* BiYSSe<sub>2</sub> in R3m: HSE06@PBE theoretical smallest valence-to-conduction band gap at the same k-point 1.684 eV
* HfN in P63/mmc, neutral N interstitial, 36-atom cell, N-rich: PET-OMAD-S (machine-learned potential) defect formation enthalpy ΔH<sub>f</sub> 2.97 eV